Simulation summary

Q: What does r2SCAN+rVV10 give for Sc-doped wurtzite GaN with Sc on 33.3% of cation sites ((0001) film, +1% epitaxial strain, one Ga32Sc16N48 SQS supercell)?
A: The ρ is 5.078 g/cm^3, the effective polar phonon wavenumber perpendicular to c is 530 cm^-1 and the effective polar phonon frequency parallel to c is 448 cm^-1.